Computed values

CdZnLi2Rb2Se4 in C222 by GGA-PBEsol → mean nearest-neighbour (NN) distance of cadmium for a coordination number of 4 2.665 Å
Au2SiTe4 (101) surface in I-42m, film thickness 15.6 Å by r²SCAN → average nearest-neighbor distance 2.567 Å, z_max − z_min of the slab's atomic positions 14.61 Å, minimum distance between any two atoms 2.485 Å
Cu2Ba2SO3 in Fmmm by HSE12s → aggregate shear-wave velocity VS 2.727 km s⁻¹, Debye temperature (elastic) 348.8 K
ordered Hf0.5Ti0.5Se2 in Imma, neutral F_i, 24-atom cell, chemical potentials of the pure elements by HSE (remark: doubtful: it includes the strain energy of another functional's geometry) → energy of formation 0.2 eV
ordered In0.125Al0.875N in Pm by DD-r2SCANH → computed maximum gap around the Fermi energy 4.831 eV, computed highest occupied to lowest unoccupied eigenvalue gap 4.831 eV
L12 Ni3Ge in Pm-3m by BEEF-vdW (remark: doubtful: the average over energy may be far from the value at the Fermi level itself, and can even change the other way) → DOS within ~0.4 eV of EF 0.760 states/eV per atom
In2Pt4LaCa (11-20) surface in P-6m2, film thickness 11.5 Å by HISS → computed energy band gap 0.0 eV
Hf4AlC2Se in P-6m2, neutral Se vacancy, 32-atom cell, from the pure elements by r²SCAN → energy of formation 3.7 eV
B2 InPd, Al_In, 1/16 substitution by GGA-PBEsol → DOS within ~0.4 eV of EF 0.344 states/eV per atom
TiW2SiC4 in P3m1, N_C (next to 4 W), 1/16 substitution by PET-MAD-S 1.6 (machine-learned potential) → substitution energy E_sub -0.9 eV
BaMgAgGa in R3m by HISS → DOS within ~0.4 eV of EF 0.498 states/eV per atom
ordered Ba0.25Sr0.75Si2 in P-3m1 by PET-MAD-S 1.6 (machine-learned potential) → volume 24 Å^3/atom
InCuRhNb in F-43m by HSE → computed energy band gap 0.3 eV
BiBa7Sb2O2 in I4/mmm, neutral H_i, 24-atom cell, chemical potentials of the pure elements by PET-OMat-S (machine-learned potential) → energy of formation -0.5 eV
NiO2F in C2221 by GGA-PBEsol → min. optical phonon freq. at Γ (imag. as negative) 122.7 cm⁻¹
ilmenite-type ZnSiO3 in R-3, (11-20) surface, 4.8 Å film by HSE → computed direct band gap 4.561 eV